Calculated properties

PtAl in P213, free-standing 0.95 nm diameter [110] nanowire, 34 atoms per repeat, as Al17Pt17 | r²SCAN (remark: partly reconstructed from the ideal cut) | density of states at the Fermi level 0.231 states/(eV atom)
amorphous In-Ga-Zn-O (In:Ga:Zn = 1:3:6), H atom (of a hydroxyl; nearest O at 1.020 and 1.54 Å; its O has Zn at 1.94 Å (which has 4 O), Zn at 2.03 Å (5 O), Zn at 2.07 Å (4 O)) at interstitial H (charge +1; as a hydroxyl; nearest metals Zn at 2.2 Å, Zn at 2.4 Å, Zn at 2.4 Å, Ga at 2.6 Å and Zn at 2.8 Å) | HSE06 on r2SCAN geometries (remark: such values missed their lab check, which had only other elements; a learned potential made the glass; includes a lasting rearrangement of the glass) | quadrupole coupling C_Q of ²H 0.150 MHz | field-gradient asymmetry η 0.06